Within r2SCAN with semicore states, an O atom (bonded to 1 In, 1 Ga and 2 Zn at 1.88 to 2.18 Å) in amorphous InGaZnO_x (In/Ga/Zn molar ratio 2/2/1) (undefected host, quenched structure no. 2) (remark: such values missed their lab check; a learned potential made the glass) is found to have a quadrupole coupling C_Q of ¹⁷O of 2.37 MHz.

An O atom (of a hydroxyl; neighbours Zn at 1.96 Å (which has 4 O), Zn at 2.14 Å (5 O), Ga at 2.30 Å (6 O); H at 0.983 Å; 0.98 Å from the defect) at interstitial H (charge +1; as a hydroxyl; nearest metals Ga at 2.5 Å, Zn at 2.5 Å, Zn at 2.7 Å, Ga at 2.8 Å and Ga at 3.0 Å) in amorphous form of InGaZnO₄ was studied in HSE06 ΔSCF on r2SCAN geometries (remark: a learned potential made the glass; includes a lasting rearrangement of the glass; without the cell's charged background, about 0.2 eV higher per unit of positive charge), where its core-level O 1s binding-energy shift (relative to its element's mean in the defect-free film) equals 0.72 eV.

Ruthenium on the carbon site (Ru_C) in vanadium aluminium carbide in P6₃/mmc was studied in r2SCAN meta-GGA, where its magnetic moment of Ru equals 0.0 μB, its relaxation volume equals 19.5 Å³, its shortest Ru-V distance equals 2.18 Å and its shortest Ru-Al distance equals 2.70 Å.

the CH₃C* + O* → CH₂C* + OH* step on the (111) surface of Mo was studied in harmonic transition-state theory on RPBE//rev-vdW-DF2, where its log10 of the forward rate constant in s⁻¹ (200 °C, per site at unit coverages) equals 4.8, its log10 of the forward rate constant in s⁻¹ (300 °C, per site at unit coverages) equals 6.2, its log10 of the forward rate constant in s⁻¹ (400 °C, per site at unit coverages) equals 7.1 and its log10 of the backward rate constant in s⁻¹ (300 °C, per site at unit coverages) equals 6.8.